Calculated properties

Task: estimate the GGA-PBEsol result for RhCu (P6̄m2) ((0001) biaxial strain, ε = +2%).
Answer: volume 13 Å³/atom

Task: estimate the GFN1-xTB (tight binding) result for PbSi₃C₂Ge₂ (P3m1) (at 6 GPa).
Answer: near-Fermi-level density of states (DOS, window half-width ≈ 0.2 eV) 0.202 states/eV per atom